1. clean InAs(110), etch step CF3I(g) → CF3 (on 1 In) + I (on 1 As) (CF3I breaking its C-I bond), 1.57 nm² surface cell: transition-state theory on rev-vdW-DF2//r2SCAN+rVV10 (remark: not checked against measurements) log10 of the reaction rate per free site (s⁻¹) from the gas at 1 Torr and 25 °C -3.9, log10 of the reaction rate per free site (s⁻¹) from the gas at 1 Torr and 250 °C -1.5, log10 of the reaction rate per free site (s⁻¹) from the gas at 1 Torr and 600 °C 0.0, log10 of the surface reaction rate constant in s⁻¹ at 25 °C, from the adsorbed state -1.0, log10 of the surface reaction rate constant in s⁻¹ at 250 °C, from the adsorbed state 4.8, log10 of the surface reaction rate constant in s⁻¹ at 600 °C, from the adsorbed state 8.0
2. adsorbed Nb4 cluster on otherwise adsorbate-free wurtzite ZnO(10-10), lowest-energy geometry found, no chemical reaction with the support: rev-vdW-DF2 (remark: the same calculation in r2SCAN+rVV10 missed its lab check; rests on an intact structure that is metastable against reacting with the surface; the program warned about an electronic state; the flat form isn't level) average binding energy per atom of the supported cluster, free-atom reference (positive = bound) 5.46 eV
3. monoclinic Ga2O3, Cl_{O}-Li_{Ga} pair, charge +1, spin 1, on the Ga site with 4 O at a mean 1.84 Å and the O site with 3 Ga at a mean 1.91 Å, about Cs symmetry, nucleus: Ga with 4 O at 1.83 to 1.86 Å, 3.19 Å from the atom with the most spin, mean of 2 alike: PBEsol on HSE06 geometries (remark: the isotropic part lacks core polarization) A_iso(⁶⁹Ga) -13.2 MHz, b(⁶⁹Ga) (axial hf term, A∥ = a + 2b) 0.41 MHz
4. isolated Ta adatom on free-standing 1H-phase monolayer MoS2 with one S vacancy in the top surface, strained biaxially by +6% (tensile): HSE06+rVV10 on r2SCAN+rVV10 geometries (remark: not checked against measurements) activation energy for passing through the sheet from above, starting from the landing site 1.25 eV, penetration barrier from below, relative to the landing site 1.26 eV
5. Si(100)(2×1) with H–Si–Si–H dimers after replacement of H by I to a coverage of 0.8 × 10¹⁴ atoms/cm², recoil ejection of SiI from the surface, single 33.0 eV recoil event, entire SiI fragment knocked perpendicularly away from the surface, initially held by 3 Si–Si bonds with its Si atom 2.29 Å lower than the highest atom, lateral cell area 1.18 nm², 0 K: r2SCAN molecular dynamics rise in potential energy 60.8 fs into the simulation 7.84 eV, rise in potential energy 70.02 fs into the simulation 8.66 eV, rise in potential energy 79.38 fs into the simulation 9.24 eV
6. Ge(111), with one H on each top Ge atom, after replacing 0.8 H per nm² by Cl, reaction H(surface) + HCl(g) → Cl(surface) + H2(g), 1.25 nm² cell: HSE06//r2SCAN+rVV10 (remark: r2SCAN+rVV10 missed its lab check on metals) coverage-averaged reaction energy, 0 → this coverage -0.55 eV
7. N vacancy with 2 H atoms added near the interface between Al2O3 and Al0.25Ga0.75N(0001), 1.5 Å inside Al0.25Ga0.75N from interface 1, Al2O3/Al0.25Ga0.75N on the (0001) Ga face: DFT-r2SCAN (remark: one site in one model; shallow levels aren't counted; the passivant doesn't stay bonded at the defect; the defect moves or rebonds away from this site; its depth differs with its charge) most stable defect charge state with the Fermi energy at the valence-band maximum of Al0.25Ga0.75N 5 e, equilibrium charge state with EF at the conduction band edge of Al0.25Ga0.75N -1 e
8. oxygen vacancy with 2 added hydrogen atoms near the interface of SiO2 deposited on 4H-SiC(11-20), depth in a-SiO2 = 0.6 Å, relative to interface 1: DFT-r2SCAN (remark: one site in one model; a nearby site is lower; a lower state of another sort isn't counted; not checked against measurements) energy released on binding 2 free H atoms at constant charge +2 6.41 eV
9. low-density amorphous structure of InGaZnO4 at 4.75 grams per cubic centimetre, O atom (neighbours Zn at 2.01 Å (which has 4 O), Ga at 2.02 Å (3 O), In at 2.21 Å (5 O), In at 2.21 Å (4 O); 2.51 Å from the defect) at an O vacancy (charge 0; the missing O was bonded to 2 In and 1 Ga; nearest metals Ga at 1.4 Å, In at 1.7 Å, In at 2.3 Å, Ga at 3.3 Å and Zn at 3.8 Å), 1 eV broadening, energies calibrated against the measured ZnO peak: LAK with a full core hole on r2SCAN geometries (remark: not checked against measurements; a learned potential made the glass) peak absorption cross section at the oxygen K edge (1st peak out of 4) 0.89 Mb, cross section at the 2nd of 4 maxima in the O K-edge NEXAFS 0.83 Mb, σ_peak (O K-edge XAS, peak 3 of 4) 0.42 Mb, σ_abs at the 4th of 4 O K-edge maxima 0.40 Mb
10. wurtzite AlN, Li_{Al}-Zn_{Al} pair, charge 0, spin 3/2, about Cs symmetry, nucleus: N with 2 Al at 1.86 Å, 1 Li at 1.96 Å and 1 Zn at 2.04 Å, 3.46 Å from the atom with the most spin: r2SCAN on HSE06 geometries (remark: in a test radical the isotropic part was over 25% off the all-electron value) isotropic part of the nitrogen-14 hyperfine tensor 12.4 MHz, ¹⁴N dipolar HFCC A_dip (A∥ = A_iso + 2A_dip) 9.84 MHz
11. a single Pt adatom on Co(0001) under 3% of biaxial tension: r2SCAN+rVV10 (remark: not checked against measurements) adatom migration barrier for hopping in the most favourable direction 0.094 eV
12. HCl/SiO2(0001) (α-quartz, 2.8 molecules nm⁻² adsorbed on the clean siloxane-bridged surface), reaction HCl(g) → HCl(surface, split or whole), 1.44 nm² surface cell: rev-vdW-DF2//r2SCAN+rVV10 (remark: not checked against measurements; a rebuilt layer, which a real surface needn't reach) coverage-averaged reaction energy, 0 → this coverage -0.75 eV, interval-averaged reaction energy (coverage from 1.4/nm² to the current coverage) -0.67 eV
13. CH2CHCHCH/Rh(100): r2SCAN+rVV10//rev-vdW-DF2 (remark: the same calculation in rev-vdW-DF2 missed its lab check) formation energy relative to CH4(g) and H2(g) 2.80 eV
14. gaseous Mn(O2CH)2, name: bis(formato)manganese: CCSD(T)//ωB97X-D3(BJ) (remark: not checked against measurements) adiabatic IP 8.95 eV
15. Mo substituting for Si at the coincidence interface of tetragonal MoSi2(110) with TiN(001), substituting on the most compressed Si site, one antisite atom per 1.06 nm², matched at 6:12 surface cells, rotated by 1.7°, TiN strained by 2.7% and -3.8%: DFT-r2SCAN (remark: not checked against measurements; an idealized interface, with no sites tried inside the TiN) solute segregation energy, referenced to a substitutional site in bulk MoSi2 (negative values favour segregation) -0.64 eV
16. an O vacancy in amorphous In-Ga-Zn oxide (In:Ga:Zn = 10:1:1), 177-atom sample no. 1: DFT-HSE06 (remark: a learned potential made the glass; not checked against measurements; the RPA puts such levels lower in energy) Ec − E(+2/0), lowest-energy site for each charge state -0.71 eV
17. a-In–Ga–Zn–O with cation ratio In:Ga:Zn = 2:1:3, Zn atom (neighbours O at 1.88, 2.00 and 2.08 Å; H at 1.62 Å; nearest metal In at 2.82 Å; 1.62 Å from the defect) at interstitial H (charge -1; as H on metal; nearest metals Zn at 1.6 Å, In at 1.9 Å, Zn at 2.4 Å, Zn at 2.5 Å and Ga at 2.9 Å): HSE06 ΔSCF on r2SCAN geometries (remark: not checked against measurements; a learned potential made the glass; usually not the lowest form at this charge; without the cell's charged background, about 0.2 eV higher per unit of positive charge) ΔBE(Zn 2p) relative to the Zn mean in the defect-free film 0.38 eV
18. bimolecular gas-phase exchange ZrH3Cl + BH3 → ZrH4 + BH2Cl: CCSD(T)//ωB97X-D3(BJ) (remark: not checked against measurements) enthalpy of reaction at 298 K 131.7 kJ mol⁻¹
19. clean NiAl(110) surface, ordered monolayer of the thiol C11H22S (R-SH → RS* + ½ H2, R = undec-10-enyl), 3.46 × 10¹⁴ molecules/cm², 2 per cell: optB88-vdW on rev-vdW-DF2 geometries (remark: not checked against measurements; noisy by about 0.05 eV) work function Φ of the uncoated substrate 4.90 eV
20. SiH2Br2 adsorbate on the Si-terminated (021) surface of ZrSi2 (axis setting c < a < b): optB88-vdW//rev-vdW-DF2 (remark: the same calculation in rev-vdW-DF2 missed its lab check on binding energies) Gibbs adsorption energy within the harmonic approximation at 200 °C and 10 Pa 0.68 eV, Gibbs adsorption energy within the harmonic approximation at 300 °C and 10 Pa 0.94 eV, Gibbs adsorption energy within the harmonic approximation at 400 °C and 10 Pa 1.18 eV
21. a-In–Ga–Zn–O with cation ratio In:Ga:Zn = 1:3:2, O atom (bonded to 2 In and 1 Ga; 2.37 Å from the defect) at interstitial H (charge +1; as a hydroxyl; nearest metals Ga at 2.4 Å, In at 2.6 Å, Ga at 2.7 Å, Zn at 2.9 Å and Ga at 3.2 Å): DFT-r2SCAN (remark: such values missed their lab check; a learned potential made the glass) oxygen-17 quadrupolar coupling C_Q 3.66 MHz, quadrupole asymmetry parameter η 0.66
22. am-HfO2 with a surface F concentration of 6.7 at./nm², F atom (bonded to W, and to Hf of the surface; one of 3 alike) of intact adsorbed WF6, surface coverage 0.84 nm⁻²: HSE06 ΔSCF on r2SCAN+rVV10 geometries (remark: not checked against measurements; one small patch, and a learned potential made the glass; the surface is metastable, as it has a lower form; a bond of the surface opens) F 1s binding energy shift relative to F bonded to W in gas-phase WF6 -2.57 eV
23. H penetration into Mo(111), H coverage 9.7 nm⁻² (5 atoms/cell), the most weakly held atom hopping from its lowest-energy site in the top 2.15 Å to its lowest-energy site 2.15–4.3 Å down, the rest remaining on the surface, no tunneling: RPBE + harmonic transition-state theory on rescaled rev-vdW-DF2 geometries and vibrations (remark: not checked against measurements) decimal logarithm of the rate constant k in reciprocal seconds at 200 °C 11.5, decimal logarithm of the rate constant k in reciprocal seconds at 300 °C 11.8, decimal logarithm of the rate constant k in reciprocal seconds at 400 °C 12.0
24. a-In–Ga–Zn–O with cation ratio In:Ga:Zn = 5:1:3, In atom (bonded to 5 O; 3.61 Å from the defect) at an O vacancy with one H 2.5 Å away (charge -1; as H on metal; the missing O was bonded to 3 In and 1 Zn; the metals nearest to the vacant site are In at 1.6 Å, In at 1.8 Å, Zn at 2.7 Å, In at 2.7 Å and In at 3.3 Å): DFT-r2SCAN (remark: such values missed their lab check, which had only other elements; a learned potential made the glass; metals trap two of the electrons, and in HSE06 such forms are almost never as stable as charge +1) ¹¹⁵In NQCC (C_Q) 408 MHz, quadrupole asymmetry parameter η 0.45
25. aluminum phosphide (AlP) (space group F-43m, no. 216), tensile loading in the [110] direction, uniaxial stress state: DFT-r2SCAN transverse strain ε_[001] under an applied tensile strain of 1% -0.5 %, transverse strain ε_[001] under an applied tensile strain of 2.5% -1.2 %, transverse strain ε_[001] under an applied tensile strain of 5% -2.5 %, transverse strain ε_[001] under an applied tensile strain of 7.5% -3.9 %, transverse strain ε_[001] under an applied tensile strain of 10% -5.3 %, transverse strain ε_[001] under an applied tensile strain of 12.5% -6.8 %
26. interstitial fluorine in amorphous indium gallium zinc oxide (In:Ga:Zn = 5:1:6), mean of the values at the individual sites: r2SCAN + transition-state theory (remark: a learned potential made the glass; not checked against measurements; a lower hop is often missed; one hop doesn't show how mobile it is) log10 of the lowest-barrier hop rate per second, charge -1, F moving to another site, at 100 °C 0.9, log10 of the lowest-barrier hop rate per second, charge -1, F moving to another site, at 250 °C 4.3, log10 of the lowest-barrier hop rate per second, charge -1, F moving to another site, at 400 °C 6.2
27. the reaction Ru(chd)(CO)2* → Ru(CO)2* + chd* on Al/Ru-terminated RuAl(110), chd: 1,3-cyclohexadiene: r2SCAN+rVV10//rev-vdW-DF2 (remark: this method puts whole depositions too far uphill; the slab's lower magnetic state isn't used) ΔEr (each adsorbed species calculated separately) -0.15 eV
28. SrHfO3 (perovskite, 8 f.u.) with 1 La-for-Sr and 1 Li-for-Sr substitutions, most favorable arrangement found, cell and ions relaxed, space group Pm, pseudo-cubic axes with a ≤ b ≤ c, monodomain fixed-strain response at 0 K: DFT (LDA) (remark: not checked against measurements) dielectric constant along a between fields of ±1 MV/cm 31.4, P_ind at 1 MV/cm along the less polarizable of +a and −a 2.64 μC/cm², stored energy density ∫E dP from 0 to 1 MV/cm along a, in the stiffer sense 1.31 J/cm³, induced polarization along the a axis at 1 MV/cm for the softer field polarity 2.74 μC/cm², a-axis stored energy density U at 1 MV/cm for the softer polarity 1.38 J/cm³
29. Ag in place of one Si atom 4.5 Å below the Si-terminated hexagonal MoSi2(10-11) surface: r2SCAN+rVV10 on rescaled rev-vdW-DF2 geometries (remark: the same calculation in rev-vdW-DF2 missed its lab check on pure metals) Ag-for-Si substitution energy vs. solid silver and silicon 2.71 eV
30. N vacancy with added H and F near the interface of Al2O3 on GaN(0001), 1.5 Å inside GaN from interface 1, Al2O3/GaN on the (0001) Ga face: DFT-HSE06 (remark: one site in one model; a metastable level; its depth differs with its charge; this method missed its lab check) Fermi level position above the GaN VBM where the stable charge state changes between +3 and +2 2.42 eV, Fermi level position above the GaN VBM where the stable charge state changes between +2 and +1 1.31 eV
31. Ni(CH2CHCH2)2(ads) → Ni(CH2CHCH2)(ads) + CH2CHCH2(ads) on NiSi(111) (Ni/Si termination, Ni precoverage 7.8 nm⁻²), surface cell area 1.16 nm²: r2SCAN+rVV10//rev-vdW-DF2 (remark: the same calculation in rev-vdW-DF2 missed its lab check on clean surfaces' barriers; the barrier may be far too high, as the path may not begin at the reactant's lowest pose) transition-state energy relative to the gas-phase reactant -4.02 eV
32. V_O–2F complex near the HfSiO4/Si(001) interface, 0.4 Å deep in a-HfSiO4 from interface 1 (top (001) surface of Si): HISS (remark: one site in one model; shallow levels aren't counted) equilibrium charge state for any Fermi level position in the Si gap 0.00 e